crystal  system  theory  remark  result
free-standing (112) slab of tetragonal (P42/nmc) Hf0.5Zr0.5O2 with 8 cation layers  3.6 × 3.6 × 5.2 Å cell setting, Hf/Zr ordered in alternate layers, 1 O removed per 37 Å² of each surface and 2 Cl added per atom removed  r2SCAN on r2SCAN+rVV10 geometries  not checked against measurements; the film left that phase as it relaxed, and what it became depends on the search  excess energy normalised to surface area, averaged over both sides, taking the crystal and free HCl and H2O at 0 K as zero 0.382 J m-2; E_form referenced to monoclinic P21/c bulk and free molecular HCl and H2O at 0 K 223.2 meV per cation; absolute value of the vacuum-level discontinuity across the film 0.01 eV
free-standing (001) slab of tetragonal (P42/nmc) HfO2 with 6 cation layers  indexed in a 3.6 × 3.6 × 5.2 Å basis, double-sided HF adsorption, 1 per side per 25 Å² cell  one-shot HSE06 on r2SCAN+rVV10 orbitals and geometries  not checked against measurements; the film left that phase as it relaxed, and what it became depends on the search  surface excess energy per unit area relative to the parent crystal and gaseous HF at 0 K, averaged over both sides -0.312 J m-2; total energy referenced to the bulk monoclinic (P21/c) crystal and isolated HF molecules at T = 0 K 72.9 meV per cation; integral adsorption energy per HF, starting from the uncovered film (negative for exothermic uptake) -2.610 eV
isolated slab with 6 metal-atom layers built from bulk ferroelectric Pca21 ZrO2 in the (001) orientation  polarization axis c, +1.5% applied biaxial strain, adsorbate-free, faces identified by their as-cleaved polarity  one-shot HSE06 on r2SCAN+rVV10 orbitals and geometries  not checked against measurements; the film left that phase as it relaxed, and what it became depends on the search  surface excess energy per unit area, averaged over both sides and referenced to the equally strained crystal 1.336 J m-2; E_rel (ref. bulk m-phase, P21/c, at zero strain) 468.8 meV per cation
(001)-cut slab of alpha-PbO2-type GeO2 (Pbcn) with 2 cationic layers and vacuum on both sides  indexing cell: 4.3 × 5.3 × 4.8 Å, adsorbates: none  r2SCAN+rVV10  not checked against measurements; the film left that phase as it relaxed, and what it became depends on the search  slab energy in excess of the bulk crystal divided by the total area of both surfaces 1.283 J m-2; ΔE vs. bulk rutile (P42/mnm) 1017.2 meV per cation; absolute value of the vacuum-level discontinuity across the film 0.00 eV
free-standing (0001) film of 4 cation layers cut from hexagonal (P-3m1) La2O3  2×2 slab supercell, top and bottom each binding 3 H2O per 53 Å² cell, (hkl) in the 3.9 × 3.9 × 6.1 Å setting  LDA on r2SCAN+rVV10 geometries  not checked against measurements; the film left that phase as it relaxed, and what it became depends on the search; the phase may yet survive in DFT  surface excess energy per unit area relative to the parent crystal and gaseous H2O at 0 K, averaged over both sides -0.589 J m-2; energy relative to the bulk hexagonal (P-3m1) phase and free H2O at 0 K -245.6 meV per cation
a free-standing (100) film of 2 cation layers cut from rutile (P42/mnm) TiO2  bare  r2SCAN on r2SCAN+rVV10 geometries  not checked against measurements; the film left that phase as it relaxed, and what it became depends on the search  slab energy in excess of the bulk crystal divided by the total area of both surfaces 0.814 J m-2; absolute value of the vacuum-level discontinuity across the film 0.00 eV
free-standing wurtzite (P6_3mc) GaN(0001) slab with 7 cation layers  no adsorbates  r2SCAN+rVV10  not checked against measurements; unsure, as the film's gap is nearly or fully closed in r2SCAN+rVV10; includes the effect of the field from its faces' net charge  slab energy in excess of the bulk crystal divided by the total area of both surfaces 3.533 J m-2; E − E_bulk(wurtzite, P63mc) 553.4 meV per cation